First-principles data

orthorhombic TaW in #65 by r2SCAN+rVV10 → V/N 16.6 A^3/atom
monoclinic Cu₂B₂Se₃S in #5 by Boltzmann equation in r2SCAN → coherence fraction κ_C/(κ_P + κ_C) at 300 K from r2SCAN BTE calculations 2.00 %, max-to-min anisotropy ratio of the phonon thermal conductivity at 300 K from r²SCAN BTE calculations 1.12, κ_lat along the lowest-conductivity axis (T = 300 K, r²SCAN) 6.70 W/m·K, mean relative phonon linewidth at 300 K (BTE, r2SCAN) 1.69 %, lattice thermal conductivity (κ_xx + κ_yy + κ_zz)/3 at 300 K (r2SCAN, BTE) 7.03 W/m·K